Relaxed structures from a DFT study of SiH2(NHtBu)2 adsorbed on bare Pd(111)

They can include metastable forms and reference structures, such as a clean host or a free molecule. Learned potentials proposed many of the starting structures, and made any amorphous part.

A slab (C8H22N2Pd100Si), relaxed in r2SCAN+rVV10 with the first 50 atoms held:
133
Lattice="13.7546 0 0 -6.8773 11.9119 0 0 0 31" pbc="T T F"
Pd 0 1.589 5
Pd 2.751 1.589 5
Pd 5.502 1.589 5
Pd 8.253 1.589 5
Pd 11.004 1.589 5
Pd -1.375 3.971 5
Pd 1.376 3.971 5
Pd 4.127 3.971 5
Pd 6.878 3.971 5
Pd 9.629 3.971 5
Pd -2.751 6.354 5
Pd 0 6.354 5
Pd 2.751 6.354 5
Pd 5.502 6.354 5
Pd 8.253 6.354 5
Pd -4.126 8.736 5
Pd -1.375 8.736 5
Pd 1.376 8.736 5
Pd 4.127 8.736 5
Pd 6.878 8.736 5
Pd -5.502 11.118 5
Pd -2.751 11.118 5
Pd 0 11.118 5
Pd 2.751 11.118 5
Pd 5.502 11.118 5
Pd 1.376 0.795 7.246
Pd 4.127 0.795 7.246
Pd 6.878 0.795 7.246
Pd 9.629 0.795 7.246
Pd 12.38 0.795 7.246
Pd 0 3.177 7.246
Pd 2.751 3.177 7.246
Pd 5.502 3.177 7.246
Pd 8.253 3.177 7.246
Pd 11.004 3.177 7.246
Pd -1.375 5.559 7.246
Pd 1.376 5.559 7.246
Pd 4.127 5.559 7.246
Pd 6.878 5.559 7.246
Pd 9.629 5.559 7.246
Pd -2.751 7.942 7.246
Pd 0 7.942 7.246
Pd 2.751 7.942 7.246
Pd 5.502 7.942 7.246
Pd 8.253 7.942 7.246
Pd -4.126 10.324 7.246
Pd -1.375 10.324 7.246
Pd 1.376 10.324 7.246
Pd 4.127 10.324 7.246
Pd 6.878 10.324 7.246
Pd 11.018 0 9.474
Pd -1.363 2.384 9.482
Pd 1.39 2.376 9.473
Pd 4.144 2.378 9.478
Pd 6.896 2.377 9.476
Pd 9.644 2.382 9.475
Pd -2.734 4.766 9.492
Pd 0.014 4.758 9.486
Pd 2.77 4.758 9.477
Pd 5.52 4.76 9.478
Pd 8.271 4.766 9.476
Pd -1.351 7.15 9.504
Pd 1.393 7.137 9.483
Pd 4.143 7.143 9.474
Pd 6.897 7.143 9.483
Pd -4.102 7.151 9.509
Pd -5.48 9.52 9.494
Pd -2.731 9.517 9.507
Pd -0.002 9.513 9.51
Pd 2.76 9.525 9.471
Pd 5.518 9.527 9.473
Pd -6.862 11.906 9.474
Pd -4.112 11.906 9.477
Pd -1.36 11.909 9.473
Pd 1.389 11.904 9.472
Pd 0.032 1.578 11.73
Pd 2.784 1.591 11.734
Pd 5.544 1.595 11.739
Pd 8.288 1.577 11.736
Pd 11.032 1.57 11.74
Pd 1.437 3.945 11.738
Pd 9.648 3.937 11.741
Pd 4.17 3.962 11.742
Pd 6.904 3.956 11.734
Pd 2.808 6.336 11.739
Pd 5.533 6.342 11.74
Pd 8.261 6.326 11.745
Pd 1.447 8.726 11.738
Pd 4.152 8.725 11.729
Pd 6.853 8.736 11.746
Pd -5.509 11.146 11.743
Pd 0.055 11.133 11.73
Pd 2.789 11.111 11.735
Pd 5.518 11.116 11.737
Pd -2.716 11.159 11.72
Pd -1.329 3.908 11.771
Pd -2.722 6.311 11.792
Pd 0.096 6.334 11.759
Pd -4.173 8.786 11.794
Pd -1.298 8.757 11.842
H -1.27 5.516 12.558
H -4.256 9.115 13.393
Si -3.197 7.681 13.555
H 0.149 10.478 13.916
H -2.31 11.029 13.941
H 9.334 4.446 13.963
H -0.925 7.654 14.141
N -1.633 8.383 14.05
H -2.152 5.166 14.671
H 8.624 7.247 14.687
H 7.885 4.967 14.84
N 9.608 7.034 14.833
H 0.782 9.126 14.871
C 0.06 9.948 14.879
C 8.931 4.672 14.964
C -2.351 10.588 14.952
C -1.362 9.44 15.082
H -3.378 10.273 15.148
H 8.967 3.756 15.558
C 9.752 5.788 15.617
C -2.539 5.368 15.674
H 0.334 10.644 15.674
H -2.092 11.373 15.663
H -1.923 6.131 16.15
H -2.444 4.448 16.252
C -1.484 8.816 16.475
H -0.751 8.017 16.609
H -2.485 8.409 16.626
C 9.217 6.051 17.027
H 8.173 6.371 16.988
H -1.297 9.574 17.238
H 9.796 6.833 17.521
H 9.271 5.143 17.631

A slab (C8H22N2Pd100Si), relaxed in r2SCAN+rVV10 with the first 50 atoms held:
133
Lattice="13.7546 0 0 -6.8773 11.9119 0 0 0 31" pbc="T T F"
Pd 0 1.589 5
Pd 2.751 1.589 5
Pd 5.502 1.589 5
Pd 8.253 1.589 5
Pd 11.004 1.589 5
Pd -1.375 3.971 5
Pd 1.376 3.971 5
Pd 4.127 3.971 5
Pd 6.878 3.971 5
Pd 9.629 3.971 5
Pd -2.751 6.354 5
Pd 0 6.354 5
Pd 2.751 6.354 5
Pd 5.502 6.354 5
Pd 8.253 6.354 5
Pd -4.126 8.736 5
Pd -1.375 8.736 5
Pd 1.376 8.736 5
Pd 4.127 8.736 5
Pd 6.878 8.736 5
Pd -5.502 11.118 5
Pd -2.751 11.118 5
Pd 0 11.118 5
Pd 2.751 11.118 5
Pd 5.502 11.118 5
Pd 1.376 0.795 7.246
Pd 4.127 0.795 7.246
Pd 6.878 0.795 7.246
Pd 9.629 0.795 7.246
Pd 12.38 0.795 7.246
Pd 0 3.177 7.246
Pd 2.751 3.177 7.246
Pd 5.502 3.177 7.246
Pd 8.253 3.177 7.246
Pd 11.004 3.177 7.246
Pd -1.375 5.559 7.246
Pd 1.376 5.559 7.246
Pd 4.127 5.559 7.246
Pd 6.878 5.559 7.246
Pd 9.629 5.559 7.246
Pd -2.751 7.942 7.246
Pd 0 7.942 7.246
Pd 2.751 7.942 7.246
Pd 5.502 7.942 7.246
Pd 8.253 7.942 7.246
Pd -4.126 10.324 7.246
Pd -1.375 10.324 7.246
Pd 1.376 10.324 7.246
Pd 4.127 10.324 7.246
Pd 6.878 10.324 7.246
Pd -1.352 2.369 9.477
Pd 1.397 2.371 9.479
Pd 4.144 2.366 9.477
Pd 6.901 2.397 9.514
Pd 9.652 2.373 9.471
Pd 5.527 4.744 9.488
Pd -2.729 4.753 9.482
Pd 0.024 4.757 9.475
Pd 2.772 4.757 9.472
Pd 8.264 4.763 9.542
Pd -1.357 7.137 9.471
Pd 1.397 7.14 9.473
Pd 4.146 7.138 9.469
Pd 6.914 7.131 9.505
Pd 9.632 7.123 9.526
Pd -5.479 9.518 9.483
Pd -2.731 9.515 9.475
Pd 0.02 9.521 9.473
Pd 2.771 9.52 9.472
Pd 5.527 9.511 9.475
Pd -6.855 11.899 9.477
Pd -4.105 11.9 9.479
Pd -1.35 11.905 9.471
Pd 1.395 11.909 9.472
Pd 4.147 11.897 9.471
Pd 5.524 1.536 11.738
Pd 8.305 1.536 11.734
Pd 11.068 1.538 11.732
Pd 0.051 1.557 11.742
Pd 2.785 1.559 11.748
Pd -1.291 3.93 11.734
Pd 1.42 3.941 11.739
Pd 4.126 3.935 11.727
Pd 9.713 3.888 11.736
Pd 0.067 6.332 11.733
Pd 2.773 6.332 11.74
Pd 5.477 6.341 11.721
Pd -2.627 6.356 11.748
Pd -1.317 8.725 11.738
Pd 1.413 8.718 11.736
Pd 4.152 8.725 11.733
Pd 6.908 8.747 11.749
Pd -4.052 8.768 11.747
Pd -5.46 11.101 11.741
Pd -2.7 11.107 11.734
Pd 0.046 11.091 11.737
Pd 2.793 11.093 11.73
Pd 5.545 11.097 11.732
Pd 6.885 3.896 11.851
Pd 8.321 6.383 11.928
H 9.849 5.463 12.485
Si 6.659 6.055 13.62
H 8.247 6.494 13.637
H 7.487 1.724 13.945
H 4.067 8.474 13.864
H 9.215 3.529 13.991
N 6.587 4.313 14.024
H 5.611 4.015 14.069
H 3.8 6.022 14.213
H 5.997 1.866 14.895
C 7.071 2.078 14.901
N 6.206 7.098 14.913
H 6.779 7.938 14.923
C 4.287 8.634 14.937
C 8.835 3.84 14.976
H 4.973 9.481 15.016
C 7.345 3.566 15.087
H 9.074 4.896 15.117
C 3.949 6.189 15.29
H 3.347 8.896 15.428
C 4.892 7.361 15.533
H 7.532 1.503 15.706
H 9.367 3.264 15.735
H 4.328 5.27 15.742
H 2.972 6.4 15.725
C 6.837 4.013 16.461
H 5.776 3.779 16.581
H 6.978 5.086 16.593
C 5.102 7.565 17.038
H 7.385 3.487 17.245
H 5.794 8.391 17.219
H 5.515 6.665 17.494
H 4.155 7.802 17.527

A slab (C8H22N2Pd100Si), relaxed in r2SCAN+rVV10 with the first 50 atoms held:
133
Lattice="13.7546 0 0 -6.8773 11.9119 0 0 0 31" pbc="T T F"
Pd 0 1.589 5
Pd 2.751 1.589 5
Pd 5.502 1.589 5
Pd 8.253 1.589 5
Pd 11.004 1.589 5
Pd -1.375 3.971 5
Pd 1.376 3.971 5
Pd 4.127 3.971 5
Pd 6.878 3.971 5
Pd 9.629 3.971 5
Pd -2.751 6.354 5
Pd 0 6.354 5
Pd 2.751 6.354 5
Pd 5.502 6.354 5
Pd 8.253 6.354 5
Pd -4.126 8.736 5
Pd -1.375 8.736 5
Pd 1.376 8.736 5
Pd 4.127 8.736 5
Pd 6.878 8.736 5
Pd -5.502 11.118 5
Pd -2.751 11.118 5
Pd 0 11.118 5
Pd 2.751 11.118 5
Pd 5.502 11.118 5
Pd 1.376 0.795 7.246
Pd 4.127 0.795 7.246
Pd 6.878 0.795 7.246
Pd 9.629 0.795 7.246
Pd 12.38 0.795 7.246
Pd 0 3.177 7.246
Pd 2.751 3.177 7.246
Pd 5.502 3.177 7.246
Pd 8.253 3.177 7.246
Pd 11.004 3.177 7.246
Pd -1.375 5.559 7.246
Pd 1.376 5.559 7.246
Pd 4.127 5.559 7.246
Pd 6.878 5.559 7.246
Pd 9.629 5.559 7.246
Pd -2.751 7.942 7.246
Pd 0 7.942 7.246
Pd 2.751 7.942 7.246
Pd 5.502 7.942 7.246
Pd 8.253 7.942 7.246
Pd -4.126 10.324 7.246
Pd -1.375 10.324 7.246
Pd 1.376 10.324 7.246
Pd 4.127 10.324 7.246
Pd 6.878 10.324 7.246
Pd -1.358 2.375 9.471
Pd 1.395 2.368 9.474
Pd 4.149 2.37 9.478
Pd 6.898 2.372 9.477
Pd 9.651 2.377 9.471
Pd -2.729 4.776 9.511
Pd 0.024 4.752 9.473
Pd 2.773 4.752 9.477
Pd 5.522 4.754 9.479
Pd 8.272 4.756 9.483
Pd -4.102 7.13 9.504
Pd -1.36 7.134 9.507
Pd 1.398 7.137 9.476
Pd 4.149 7.138 9.473
Pd 6.899 7.139 9.487
Pd -5.477 9.516 9.493
Pd -2.725 9.508 9.51
Pd 0.014 9.513 9.492
Pd 2.772 9.52 9.474
Pd 5.53 9.519 9.482
Pd -6.855 11.9 9.474
Pd -4.103 11.895 9.477
Pd -1.358 11.898 9.484
Pd 1.395 11.9 9.472
Pd 4.149 11.901 9.473
Pd 0.038 1.566 11.731
Pd 2.793 1.573 11.733
Pd 5.543 1.565 11.742
Pd 8.297 1.57 11.733
Pd 11.043 1.56 11.735
Pd -1.319 3.915 11.732
Pd 1.433 3.929 11.737
Pd 4.17 3.938 11.742
Pd 6.904 3.934 11.743
Pd 9.654 3.915 11.736
Pd 0.088 6.298 11.721
Pd 2.807 6.322 11.732
Pd 5.519 6.316 11.742
Pd 1.467 8.724 11.74
Pd 4.167 8.713 11.729
Pd -5.482 11.124 11.743
Pd 0.076 11.133 11.741
Pd 2.804 11.104 11.738
Pd 5.535 11.106 11.738
Pd -2.705 6.275 11.838
Pd 8.261 6.284 11.756
Pd -4.118 8.74 11.792
Pd -1.247 8.744 11.792
Pd 6.863 8.733 11.776
Pd -2.719 11.124 11.751
H 8.21 7.873 12.561
H -0.928 8.634 13.392
Si -2.696 8.463 13.554
H -1.996 4.156 13.918
H -0.268 5.991 13.951
N -2.887 6.757 14.043
H -4.802 11.216 13.969
H 9.879 6.517 14.123
H 8.351 8.903 14.637
H -2.067 10.336 14.697
N -2.762 9.606 14.836
H 3.264 0.248 14.884
H 10.267 4.303 14.863
C -2.412 4.504 14.877
C -0.631 6.252 14.959
C -4.415 11.421 14.98
C -2.123 5.987 15.081
H -0.38 7.295 15.156
C -5.032 9.101 15.647
C -3.904 10.126 15.618
H -5.224 11.859 15.57
H -1.958 3.913 15.676
H -0.092 5.628 15.674
H -4.708 8.164 16.101
H 7.888 9.49 16.232
C -2.609 6.412 16.47
H 10.083 6.192 16.595
H -2.446 7.48 16.621
C -3.413 10.419 17.039
H -2.588 11.135 17.019
H -2.06 5.864 17.238
H -3.063 9.507 17.523
H -4.219 10.845 17.64

A slab (C8H22N2Pd100Si), relaxed in r2SCAN+rVV10 with the first 50 atoms held:
133
Lattice="13.7546 0 0 -6.8773 11.9119 0 0 0 31" pbc="T T F"
Pd 0 1.589 5
Pd 2.751 1.589 5
Pd 5.502 1.589 5
Pd 8.253 1.589 5
Pd 11.004 1.589 5
Pd -1.375 3.971 5
Pd 1.376 3.971 5
Pd 4.127 3.971 5
Pd 6.878 3.971 5
Pd 9.629 3.971 5
Pd -2.751 6.354 5
Pd 0 6.354 5
Pd 2.751 6.354 5
Pd 5.502 6.354 5
Pd 8.253 6.354 5
Pd -4.126 8.736 5
Pd -1.375 8.736 5
Pd 1.376 8.736 5
Pd 4.127 8.736 5
Pd 6.878 8.736 5
Pd -5.502 11.118 5
Pd -2.751 11.118 5
Pd 0 11.118 5
Pd 2.751 11.118 5
Pd 5.502 11.118 5
Pd 1.376 0.795 7.246
Pd 4.127 0.795 7.246
Pd 6.878 0.795 7.246
Pd 9.629 0.795 7.246
Pd 12.38 0.795 7.246
Pd 0 3.177 7.246
Pd 2.751 3.177 7.246
Pd 5.502 3.177 7.246
Pd 8.253 3.177 7.246
Pd 11.004 3.177 7.246
Pd -1.375 5.559 7.246
Pd 1.376 5.559 7.246
Pd 4.127 5.559 7.246
Pd 6.878 5.559 7.246
Pd 9.629 5.559 7.246
Pd -2.751 7.942 7.246
Pd 0 7.942 7.246
Pd 2.751 7.942 7.246
Pd 5.502 7.942 7.246
Pd 8.253 7.942 7.246
Pd -4.126 10.324 7.246
Pd -1.375 10.324 7.246
Pd 1.376 10.324 7.246
Pd 4.127 10.324 7.246
Pd 6.878 10.324 7.246
Pd 2.766 0.004 9.514
Pd -1.356 2.377 9.467
Pd 1.407 2.371 9.492
Pd 4.139 2.367 9.527
Pd 6.873 2.365 9.513
Pd 9.639 2.376 9.472
Pd -2.74 4.761 9.471
Pd 0.015 4.757 9.465
Pd 2.773 4.76 9.474
Pd 5.518 4.756 9.476
Pd 8.264 4.756 9.476
Pd -4.108 7.15 9.483
Pd -1.362 7.146 9.469
Pd 1.391 7.14 9.471
Pd 4.145 7.141 9.477
Pd 6.897 7.14 9.475
Pd -5.484 9.522 9.488
Pd -2.737 9.537 9.505
Pd 0.017 9.528 9.475
Pd 2.77 9.524 9.474
Pd 5.52 9.52 9.477
Pd -6.855 11.901 9.482
Pd -1.371 11.903 9.516
Pd 1.387 11.905 9.484
Pd 4.147 11.908 9.472
Pd 0.003 1.581 11.72
Pd 11.047 1.578 11.727
Pd -1.354 3.963 11.728
Pd 1.387 4 11.714
Pd 4.17 4.005 11.74
Pd 6.919 3.983 11.744
Pd 9.668 3.97 11.736
Pd -2.716 6.33 11.734
Pd 0.031 6.341 11.725
Pd 8.284 6.335 11.736
Pd 2.781 6.357 11.735
Pd 5.536 6.351 11.736
Pd -1.331 8.686 11.732
Pd 1.418 8.714 11.724
Pd 4.157 8.721 11.739
Pd 6.886 8.705 11.744
Pd 2.805 11.098 11.73
Pd 5.52 11.097 11.734
Pd 2.733 1.633 11.838
Pd 8.347 1.606 11.752
Pd -4.101 8.67 11.774
Pd -5.53 11.098 11.763
Pd -2.727 11.067 11.847
Pd 0.048 11.067 11.76
Pd 5.531 1.613 11.885
H 6.992 0.796 12.502
H -4.184 10.259 12.596
Si 4.4 0.605 13.596
H 1.059 3.392 13.802
H 0.108 10.467 13.845
H 3.48 3.992 13.936
H 2.081 0.612 14.098
N 2.818 1.316 14.059
H 7.639 0.953 14.483
H 0.378 2.124 14.835
C 1.122 2.925 14.8
C 3.554 3.511 14.925
H -0.933 9.522 14.924
C -0.129 10.26 14.903
N 5.07 0.166 15.099
C 2.529 2.395 15.055
H 4.575 3.141 15.053
H 0.77 9.829 15.349
C 7.449 0.682 15.523
H 0.855 3.683 15.539
C -0.533 11.541 15.63
H 3.368 4.279 15.678
H 4.373 0.214 15.829
H 8.38 0.297 15.944
H 7.167 1.587 16.065
H 1.982 0.895 16.547
C 2.569 1.815 16.479
H 3.59 1.619 16.807
C -0.78 11.214 17.104
H 2.142 2.535 17.178
H -1.565 10.461 17.207
H 0.129 10.821 17.561
H 5.803 0.199 17.654

A slab (C8H22N2Pd100Si), relaxed in r2SCAN+rVV10 with the first 50 atoms held:
133
Lattice="13.7546 0 0 -6.8773 11.9119 0 0 0 31" pbc="T T F"
Pd 0 1.589 5
Pd 2.751 1.589 5
Pd 5.502 1.589 5
Pd 8.253 1.589 5
Pd 11.004 1.589 5
Pd -1.375 3.971 5
Pd 1.376 3.971 5
Pd 4.127 3.971 5
Pd 6.878 3.971 5
Pd 9.629 3.971 5
Pd -2.751 6.354 5
Pd 0 6.354 5
Pd 2.751 6.354 5
Pd 5.502 6.354 5
Pd 8.253 6.354 5
Pd -4.126 8.736 5
Pd -1.375 8.736 5
Pd 1.376 8.736 5
Pd 4.127 8.736 5
Pd 6.878 8.736 5
Pd -5.502 11.118 5
Pd -2.751 11.118 5
Pd 0 11.118 5
Pd 2.751 11.118 5
Pd 5.502 11.118 5
Pd 1.376 0.795 7.246
Pd 4.127 0.795 7.246
Pd 6.878 0.795 7.246
Pd 9.629 0.795 7.246
Pd 12.38 0.795 7.246
Pd 0 3.177 7.246
Pd 2.751 3.177 7.246
Pd 5.502 3.177 7.246
Pd 8.253 3.177 7.246
Pd 11.004 3.177 7.246
Pd -1.375 5.559 7.246
Pd 1.376 5.559 7.246
Pd 4.127 5.559 7.246
Pd 6.878 5.559 7.246
Pd 9.629 5.559 7.246
Pd -2.751 7.942 7.246
Pd 0 7.942 7.246
Pd 2.751 7.942 7.246
Pd 5.502 7.942 7.246
Pd 8.253 7.942 7.246
Pd -4.126 10.324 7.246
Pd -1.375 10.324 7.246
Pd 1.376 10.324 7.246
Pd 4.127 10.324 7.246
Pd 6.878 10.324 7.246
Pd -1.358 2.384 9.472
Pd 1.396 2.376 9.471
Pd 4.139 2.368 9.474
Pd 6.887 2.367 9.47
Pd 9.636 2.378 9.468
Pd 5.513 4.746 9.451
Pd -2.739 4.761 9.476
Pd 0.017 4.759 9.477
Pd 2.772 4.764 9.477
Pd 8.258 4.762 9.476
Pd -4.118 7.141 9.476
Pd -1.362 7.141 9.476
Pd 1.391 7.139 9.479
Pd 4.139 7.171 9.524
Pd 6.887 7.154 9.495
Pd -2.741 9.521 9.475
Pd 0.019 9.519 9.476
Pd 2.775 9.517 9.512
Pd 5.506 9.539 9.534
Pd 8.256 9.518 9.495
Pd -6.872 11.905 9.492
Pd -4.116 11.901 9.472
Pd -1.364 11.899 9.474
Pd 1.391 11.898 9.471
Pd 4.146 11.906 9.492
Pd 0.059 1.631 11.729
Pd 2.787 1.569 11.742
Pd 5.524 1.557 11.739
Pd 8.262 1.578 11.731
Pd 11.002 1.637 11.713
Pd 4.142 3.915 11.736
Pd 6.915 3.914 11.733
Pd -1.348 3.983 11.737
Pd 1.4 3.955 11.737
Pd 9.65 3.97 11.73
Pd 5.527 6.196 11.698
Pd -2.721 6.349 11.734
Pd 0.019 6.344 11.738
Pd 2.744 6.3 11.746
Pd 8.294 6.329 11.743
Pd -4.083 8.727 11.744
Pd -1.355 8.723 11.735
Pd 1.369 8.715 11.742
Pd -5.44 11.127 11.732
Pd -2.721 11.101 11.74
Pd 0.008 11.099 11.737
Pd 2.729 11.14 11.729
Pd 6.935 8.778 11.838
Pd 5.525 11.239 11.818
Pd 4.097 8.732 11.925
H 5.619 7.697 12.367
H 3.988 9.099 13.621
Si 5.605 9.45 13.647
H 11.486 1.809 13.85
H 8.168 7.092 13.887
H 3.043 11.735 13.932
N 5.708 11.172 14.053
H 6.676 11.486 14.12
H -5.327 9.545 14.31
C 11.955 1.51 14.805
H -0.741 1.781 14.752
H 7.285 6.052 15.025
C 7.96 6.909 14.956
H 5.463 7.581 14.963
N 6.021 8.43 14.974
C 3.42 11.562 14.954
C 11.768 0.021 15.058
H 3.236 10.519 15.216
H 8.905 6.65 15.44
C 8.272 9.348 15.38
H 9.717 0.281 15.629
H 11.485 2.095 15.599
C 7.34 8.16 15.586
H -4.505 9.133 15.814
H -5.873 10.249 15.856
C 5.413 11.587 16.457
H 5.35 10.512 16.634
H 6.452 11.904 16.574
C 7.126 7.915 17.084
H 11.696 0.192 17.212
H 6.442 7.077 17.24
H 8.073 7.677 17.571
H 6.7 8.799 17.561

A slab (C8H22N2Pd100Si), relaxed in r2SCAN+rVV10 with the first 50 atoms held:
133
Lattice="13.7546 0 0 -6.8773 11.9119 0 0 0 31" pbc="T T F"
Pd 0 1.589 5
Pd 2.751 1.589 5
Pd 5.502 1.589 5
Pd 8.253 1.589 5
Pd 11.004 1.589 5
Pd -1.375 3.971 5
Pd 1.376 3.971 5
Pd 4.127 3.971 5
Pd 6.878 3.971 5
Pd 9.629 3.971 5
Pd -2.751 6.354 5
Pd 0 6.354 5
Pd 2.751 6.354 5
Pd 5.502 6.354 5
Pd 8.253 6.354 5
Pd -4.126 8.736 5
Pd -1.375 8.736 5
Pd 1.376 8.736 5
Pd 4.127 8.736 5
Pd 6.878 8.736 5
Pd -5.502 11.118 5
Pd -2.751 11.118 5
Pd 0 11.118 5
Pd 2.751 11.118 5
Pd 5.502 11.118 5
Pd 1.376 0.795 7.246
Pd 4.127 0.795 7.246
Pd 6.878 0.795 7.246
Pd 9.629 0.795 7.246
Pd 12.38 0.795 7.246
Pd 0 3.177 7.246
Pd 2.751 3.177 7.246
Pd 5.502 3.177 7.246
Pd 8.253 3.177 7.246
Pd 11.004 3.177 7.246
Pd -1.375 5.559 7.246
Pd 1.376 5.559 7.246
Pd 4.127 5.559 7.246
Pd 6.878 5.559 7.246
Pd 9.629 5.559 7.246
Pd -2.751 7.942 7.246
Pd 0 7.942 7.246
Pd 2.751 7.942 7.246
Pd 5.502 7.942 7.246
Pd 8.253 7.942 7.246
Pd -4.126 10.324 7.246
Pd -1.375 10.324 7.246
Pd 1.376 10.324 7.246
Pd 4.127 10.324 7.246
Pd 6.878 10.324 7.246
Pd -1.356 2.373 9.485
Pd 1.398 2.366 9.479
Pd 4.147 2.375 9.481
Pd 6.894 2.375 9.481
Pd 9.641 2.377 9.48
Pd 0.062 4.747 9.505
Pd 2.785 4.754 9.482
Pd 5.521 4.759 9.478
Pd 8.261 4.759 9.488
Pd 10.989 4.756 9.511
Pd -4.112 7.145 9.509
Pd 1.383 7.135 9.512
Pd 4.14 7.145 9.473
Pd 6.893 7.145 9.475
Pd -1.361 7.171 9.523
Pd -5.487 9.524 9.477
Pd -2.738 9.534 9.482
Pd 0.018 9.534 9.477
Pd 2.764 9.524 9.474
Pd 5.514 9.528 9.476
Pd -6.863 11.906 9.478
Pd -4.112 11.906 9.476
Pd -1.358 11.91 9.48
Pd 1.396 11.908 9.476
Pd 4.142 11.909 9.476
H -1.34 5.559 10.281
Pd 2.797 1.57 11.743
Pd 8.282 1.57 11.741
Pd 11.04 1.562 11.741
Pd 4.179 3.949 11.748
Pd 6.904 3.953 11.748
Pd 2.826 6.334 11.74
Pd 5.527 6.34 11.731
Pd 1.429 8.747 11.732
Pd 4.165 8.729 11.738
Pd 6.895 8.734 11.739
Pd -4.129 8.77 11.747
Pd -1.342 8.786 11.742
Pd -5.475 11.116 11.735
Pd -2.722 11.129 11.741
Pd 0.042 11.128 11.74
Pd 2.79 11.108 11.738
Pd 5.536 11.105 11.742
Pd 0.049 1.557 11.751
Pd 5.541 1.578 11.75
Pd -1.318 3.9 11.794
Pd 1.457 3.925 11.75
Pd 9.628 3.934 11.764
Pd 8.227 6.35 11.751
Pd -2.803 6.396 11.861
Pd 0.099 6.356 11.877
H -2.866 6.599 13.493
Si -1.762 5.236 13.58
H 10.909 1.933 13.916
H 1.557 8.095 13.93
H -0.911 8.614 13.945
N -0.204 5.976 14.056
H 0.509 5.254 14.161
H -0.555 2.772 14.427
H 10.138 4.647 14.796
H 9.524 2.346 14.944
N 11.14 4.494 14.878
H 2.201 6.745 14.88
C 1.471 7.56 14.89
C 10.588 2.098 14.96
C -0.947 8.175 14.957
C 0.053 7.038 15.088
H -1.971 7.853 15.154
H 10.723 1.16 15.504
C -0.856 2.881 15.478
C 11.417 3.225 15.583
H 1.737 8.255 15.689
H -0.693 8.965 15.666
H -0.66 1.928 15.973
H -0.235 3.642 15.951
C -0.067 6.406 16.478
H 0.68 5.621 16.616
H -1.061 5.979 16.619
C 11.014 3.392 17.052
H 9.958 3.66 17.13
H 0.1 7.164 17.245
H -2.152 4.176 17.528
H 11.169 2.459 17.598

A slab (C8H22N2Pd100Si), relaxed in r2SCAN+rVV10 with the first 50 atoms held:
133
Lattice="13.7546 0 0 -6.8773 11.9119 0 0 0 31" pbc="T T F"
Pd 0 1.589 5
Pd 2.751 1.589 5
Pd 5.502 1.589 5
Pd 8.253 1.589 5
Pd 11.004 1.589 5
Pd -1.375 3.971 5
Pd 1.376 3.971 5
Pd 4.127 3.971 5
Pd 6.878 3.971 5
Pd 9.629 3.971 5
Pd -2.751 6.354 5
Pd 0 6.354 5
Pd 2.751 6.354 5
Pd 5.502 6.354 5
Pd 8.253 6.354 5
Pd -4.126 8.736 5
Pd -1.375 8.736 5
Pd 1.376 8.736 5
Pd 4.127 8.736 5
Pd 6.878 8.736 5
Pd -5.502 11.118 5
Pd -2.751 11.118 5
Pd 0 11.118 5
Pd 2.751 11.118 5
Pd 5.502 11.118 5
Pd 1.376 0.795 7.246
Pd 4.127 0.795 7.246
Pd 6.878 0.795 7.246
Pd 9.629 0.795 7.246
Pd 12.38 0.795 7.246
Pd 0 3.177 7.246
Pd 2.751 3.177 7.246
Pd 5.502 3.177 7.246
Pd 8.253 3.177 7.246
Pd 11.004 3.177 7.246
Pd -1.375 5.559 7.246
Pd 1.376 5.559 7.246
Pd 4.127 5.559 7.246
Pd 6.878 5.559 7.246
Pd 9.629 5.559 7.246
Pd -2.751 7.942 7.246
Pd 0 7.942 7.246
Pd 2.751 7.942 7.246
Pd 5.502 7.942 7.246
Pd 8.253 7.942 7.246
Pd -4.126 10.324 7.246
Pd -1.375 10.324 7.246
Pd 1.376 10.324 7.246
Pd 4.127 10.324 7.246
Pd 6.878 10.324 7.246
Pd -1.365 2.376 9.473
Pd 1.39 2.37 9.473
Pd 4.143 2.371 9.478
Pd 6.894 2.369 9.476
Pd 9.643 2.376 9.476
Pd -2.737 4.771 9.513
Pd 0.016 4.751 9.48
Pd 2.767 4.753 9.477
Pd 5.517 4.751 9.477
Pd 8.267 4.753 9.476
Pd -4.106 7.144 9.517
Pd -1.374 7.127 9.514
Pd 1.385 7.135 9.482
Pd 4.14 7.14 9.472
Pd 6.893 7.135 9.468
Pd -5.471 9.513 9.496
Pd -2.744 9.515 9.511
Pd 0.001 9.512 9.496
Pd 2.761 9.52 9.472
Pd 5.518 9.521 9.467
Pd -6.865 11.898 9.469
Pd -4.111 11.903 9.477
Pd -1.36 11.9 9.475
Pd 1.387 11.896 9.476
Pd 4.136 11.901 9.473
Pd 0.033 1.559 11.728
Pd 2.781 1.575 11.741
Pd 5.53 1.572 11.741
Pd 8.279 1.558 11.737
Pd 11.033 1.554 11.738
Pd -1.329 3.896 11.745
Pd 1.418 3.933 11.736
Pd 4.159 3.94 11.742
Pd 6.896 3.931 11.739
Pd 9.642 3.9 11.745
Pd 2.808 6.318 11.734
Pd 5.517 6.322 11.729
Pd 8.234 6.306 11.717
Pd 1.458 8.742 11.747
Pd 4.159 8.716 11.728
Pd 6.868 8.723 11.714
Pd -5.491 11.134 11.732
Pd -2.721 11.139 11.738
Pd 0.032 11.125 11.748
Pd 2.783 11.106 11.74
Pd 5.52 11.104 11.733
Pd 0.065 6.277 11.753
Pd -4.165 8.76 11.831
Pd -1.363 8.757 11.811
Pd -2.74 6.258 11.853
H 0.096 7.899 12.441
H -2.953 6.125 13.491
Si -2.408 7.767 13.602
H 7.972 6.782 13.861
H 7.181 9.177 13.86
N -3.85 8.721 14.042
H -3.609 9.706 14.148
H 1.083 8.627 14.238
H -0.922 10.113 14.458
C 7.67 9.355 14.834
H -5.75 10.397 14.848
H -0.921 6.558 14.853
C 8.361 6.956 14.88
N -1.362 7.47 14.934
C 8.83 8.392 15.041
H 9.156 6.234 15.073
H 1.282 7.215 15.287
C 0.954 8.258 15.262
C -0.96 9.833 15.519
H 7.543 6.76 15.575
H 6.917 9.22 15.613
C -0.503 8.391 15.718
H 1.61 8.839 15.914
H -1.973 9.988 15.894
H -0.296 10.509 16.059
C -4.357 8.582 16.451
H -3.498 7.93 16.605
H -4.052 9.618 16.616
C -0.594 8.003 17.197
H 8.634 8.336 17.192
H -0.287 6.964 17.337
H -1.612 8.113 17.571
H 0.064 8.635 17.796
